triclinic C15H10N4O2 (space group P-1); r2SCAN+rVV10; occupation n_2p per N atom 3.2; occupied N 2p band centre relative to the VBM -4.60 eV
hexagonal ScMn6Sn4Ge2 (space group P6/mmm); DFT (r2SCAN); Bader partial charge averaged over Sc sites 1.53 e; Bader partial charge averaged over Mn sites 0.28 e; Bader partial charge averaged over Sn sites -0.33 e; Bader partial charge averaged over Ge sites -0.94 e
AsO2 (space group Pnma); r2SCAN+rVV10; electron effective mass m* 1.00 mₑ
Sc5Rh6Ga (space group Immm); DFT (r2SCAN); occupation n_3d per Sc atom 1.8; centroid of the occupied Sc 3d PDOS (E_F = 0) -2.84 eV; occupation n_4d per Rh atom 8.4; centroid of the occupied Rh 4d PDOS (E_F = 0) -2.97 eV; occupation n_4s per Ga atom 1.2; centroid of the occupied Ga 4s PDOS (E_F = 0) -7.35 eV
tetragonal Cu5Zn4 (space group I4/mmm); DFT (r2SCAN); unscreened Drude plasma energy 9.48 eV; lowest principal unscreened plasma frequency 9.36 eV; lowest plasmon frequency 12.22 eV; quasi-static Q_LSPR (−ε_1/ε_2) at 633 nm 6.8; solar-weighted absorptance of an optically thick sample 17 %; luminous transmittance of a 10 nm thick film 50 %
C16H13NO (space group P-1); r2SCAN+rVV10; occupation n_2p per N atom 3.6; occupied N 2p band centre relative to the VBM -6.16 eV
orthorhombic Fe2ZrAl (space group Pmma); DFT (r2SCAN); g(E_F) 0.59 per eV per atom
monoclinic CrAl3 (space group C2/m); DFT (r2SCAN); resistivity–mean free path product along the worst axis 50.2 ×10⁻¹⁶ Ω m²
C28H30N4O4 (space group P-1); r2SCAN+rVV10; energy above the ground-state hull 179 meV per atom; cohesive energy 4.95 eV atom⁻¹; ρ_calc 1.39 g/cm3
rhombohedral Sc4Zn3Si (space group R-3m); DFT (r2SCAN); Bader partial charge averaged over Sc sites 1.42 e; Bader partial charge averaged over Zn sites -1.22 e; Bader partial charge averaged over Si sites -2.01 e
orthorhombic RuCuP (space group Pmn2_1); DFT (r2SCAN); absorptive part of the interband relative permittivity at 0.5 eV 51; absorptive part of the interband relative permittivity at 0.75 eV 53; absorptive part of the interband relative permittivity at 1 eV 38; absorptive part of the interband relative permittivity at 1.25 eV 22; absorptive part of the interband relative permittivity at 1.5 eV 19; absorptive part of the interband relative permittivity at 2 eV 19
trigonal RaSr2Te3 (space group P-3m1); r2SCAN+rVV10; conduction-band density-of-states effective mass 0.95 mₑ; effective density of states in the conduction band at 300 K 2.3e+19 cm⁻³; energy of the next conduction band above the lowest one 1.31 eV; hole effective mass 0.71 mₑ; m_h* (DOS) 0.86 mₑ; effective valence band density of states (300 K) 2e+19 cm⁻³